Simulation summary

| Crystal | Space group | System | Theory | Total spin moment m_s of the cell [μB] | max. atomic spin moment m_s [μB] |
|---|---|---|---|---|---|
| monoclinic Mg7ZnO8 (magnesium zinc oxide) | Cm, #8 | neutral Mg-site vacancy (site 6 of 7), 32-site supercell | HLE17 | 1.998 | 0.564 |